{"formula": "Cu1 P1 Y1", "case": "slab model of the (11-20) surface, about 8 Å thick (on the ordered crystal's own axes), with Ag for the outermost Cu", "xc": "HISS", "near-Fermi-level density of states (DOS, window half-width ≈ 0.2 eV) [states/eV per atom]": 0.372}
{"formula": "B1 In1 P2", "sg": "P3m1", "case": "(11-20) surface, 9.0 Å film", "xc": "DFT (r2SCAN)", "EA [eV]": 4.16}
{"formula": "Au1 Si1 Y1", "sg": "P-6m2", "case": "(11-20) surface, 4.3 Å film", "xc": "DFT (LDA)", "work function Φ [eV]": 4.20}
{"formula": "W5Mo7", "sg": "C2/m", "xc": "hybrid DFT (HSE06)", "remark": "doubtful", "near-Fermi-level density of states (DOS, window half-width ≈ 0.4 eV) [states/eV per atom]": 0.394}
{"formula": "Hf2 Rh1", "sg": "Fd-3m", "case": "neutral Hf_Rh defect, 24-atom cell", "xc": "DFT-PBEsol", "near-Fermi-level density of states (DOS, window half-width ≈ 0.4 eV) [states/eV per atom]": 0.878}
{"formula": "C3 Hf1 Zr2", "sg": "P-3m1", "case": "(10-10) surface, 14.2 Å film", "xc": "TM", "work function Φ [eV]": 3.61}
{"formula": "Li1 Pb1 Yb1", "case": "slab model of the (11-20) surface, about 10 Å thick, with Au for the outermost Li", "xc": "DFT-PBEsol", "remark": "doubtful", "near-Fermi-level density of states (DOS, window half-width ≈ 0.2 eV) [states/eV per atom]": 2.677}
{"formula": "C3 Nb2 Y2", "sg": "P-1", "case": "neutral V_C defect (next to 2 Nb), 35-atom cell, from the pure elements", "xc": "r²SCAN+D3(BJ)-ATM", "remark": "doubtful: it includes the strain energy of another functional's geometry", "defect formation enthalpy ΔH_f [eV]": 1.99}
{"formula": "Au1 In1 Te2", "sg": "I-42m", "xc": "DFT-PBEsol", "ΔE_f [eV per atom]": -0.17}
{"formula": "Al2 Mg1 O4", "sg": "I4_1/amd", "xc": "DSH", "theoretical maximum gap around the Fermi energy [eV]": 9.030, "theoretical E_gap (HOMO-LUMO) [eV]": 9.030}
{"formula": "As2 Pd1 Zr1", "sg": "P4/nmm", "case": "(100) surface, 3.9 Å film", "xc": "PET-OMat-S (machine-learned potential)", "γ_surf [J/m^2]": 0.93}
{"formula": "In1 Se2 Y1", "sg": "R3m", "case": "neutral V_Y defect, 28-atom cell, from the pure elements", "xc": "DFT (LDA)", "remark": "doubtful: it includes the strain energy of another functional's geometry", "defect formation enthalpy ΔH_f [eV]": 4.71}
{"formula": "InAlS2", "sg": "P-1", "xc": "WC", "ΔE_f [eV per atom]": -0.84}
{"formula": "Cu5ZnO8", "sg": "F-43m", "case": "neutral O vacancy (next to 4 Cu), 28-atom cell", "xc": "HSE12", "remark": "doubtful", "total magnetization of the cell [μB]": 10, "largest atomic spin magnetic moment [μB]": 1.036}
{"formula": "Mn3 Rh1", "sg": "Pm-3m", "case": "(111) surface, 4.1 Å film", "xc": "WC", "work function Φ [eV]": 4.86}
{"formula": "Au1 Rb1 Se1", "sg": "Cmcm", "case": "Hg_Au defect, 1 in 8", "xc": "DFT (LDA)", "total magnetization of the cell [μB]": 0.995, "largest atomic spin magnetic moment [μB]": 0.275}
{"formula": "Pd3 V1", "sg": "Pm-3m", "case": "Sr_V defect, 1 in 8", "xc": "DFT-PBEsol", "near-Fermi-level density of states (DOS, window half-width ≈ 0.4 eV) [states/eV per atom]": 0.906, "spin polarization around the Fermi energy [%]": 61.70, "total magnetization of the cell [μB]": 6.756, "largest atomic spin magnetic moment [μB]": 1.388}
{"formula": "Al1 O2 Rb1", "sg": "I-42d", "xc": "DFT-PBEsol", "theoretical VBM–CBM gap [eV]": 3.94}
{"formula": "Nb3Au", "sg": "P4/mmm", "xc": "r²SCAN+SOC", "near-Fermi-level density of states (DOS, window half-width ≈ 0.2 eV) [states/eV per atom]": 0.881, "mean Fermi speed [10⁵ m/s]": 3.701}
{"formula": "Mo3 N8 W5", "sg": "C2/m", "xc": "BEEF-vdW", "remark": "doubtful: it includes the strain energy of another functional's geometry", "ΔH_mix relative to MoN (P63/mmc) and WN (P63/mmc) [meV/atom]": 0.367}
{"formula": "Br3 Cs1 K2", "sg": "Immm", "case": "(010) surface, 10.3 Å film", "xc": "hybrid DFT (HSE06)", "theoretical minimum direct band gap [eV]": 5.367}
{"formula": "F1 H5 Rb2 Si1", "sg": "I4mm", "case": "(100) surface, 8.6 Å film", "xc": "HSEsol", "ionization potential (IP) [eV]": 4.92}
{"formula": "Ag1 Al1 Au4 Mg2", "sg": "R-3m", "case": "(11-20) surface, 4.5 Å film", "xc": "DFT-PBEsol", "γ_surf [J/m^2]": 0.99}
{"formula": "Au2 Hf1 Pd1", "sg": "Pmmn", "case": "(001) surface, 15.0 Å film", "xc": "HISS", "near-Fermi-level density of states (DOS, window half-width ≈ 0.2 eV) [states/eV per atom]": 0.384}
{"formula": "Ga6 Ir4 Y1", "case": "slab model of the (001) surface, about 9 Å thick (on the ordered crystal's own axes), with Cd for the outermost Ga", "xc": "vdW-DF2", "near-Fermi-level density of states (DOS, window half-width ≈ 0.2 eV) [states/eV per atom]": 0.627}
{"formula": "Cu3 Sn1", "sg": "P6_3/mmc", "case": "(10-10) surface, 4.8 Å film", "xc": "DFT (r2SCAN)", "γ_surf [J/m^2]": 0.84}
{"formula": "Al1 Ga5 N3 P3", "sg": "Cm", "case": "neutral V_Ga defect (next to 4 P), 36-atom cell, from the pure elements", "xc": "hybrid DFT (HSE06)", "remark": "doubtful: it includes the strain energy of another functional's geometry", "defect formation enthalpy ΔH_f [eV]": 2.84}
{"formula": "Pd1 Pt3 Si4 Sr2", "sg": "P-4m2", "xc": "hybrid DFT (HSE06)", "near-Fermi-level density of states (DOS, window half-width ≈ 0.4 eV) [states/eV per atom]": 0.376}
{"formula": "Ag1 Au8 In2", "sg": "Immm", "case": "(001) surface, 5.9 Å film", "xc": "DFT (r2SCAN)", "average nearest-neighbor distance ⟨d_NN⟩ [Å]": 2.807, "slab thickness between the outermost nuclei [Å]": 3.917, "closest atom–atom distance [Å]": 2.784}
{"formula": "Sr3Zn3Al", "sg": "P-1", "case": "neutral Zn vacancy (next to 2 Zn), 28-atom cell", "xc": "TM", "near-Fermi-level density of states (DOS, window half-width ≈ 0.4 eV) [states/eV per atom]": 0.723}
{"formula": "Ga4 O8 Si1", "sg": "C2/m", "case": "(001) surface, 15.1 Å film", "xc": "r²SCAN+D3(BJ)", "ionization potential (IP) [eV]": 6.92}
{"formula": "Ca1 Ge2 Rh2", "sg": "P4/nmm", "xc": "DFT (r2SCAN)", "near-Fermi-level density of states (DOS, window half-width ≈ 0.2 eV) [states/eV per atom]": 0.419}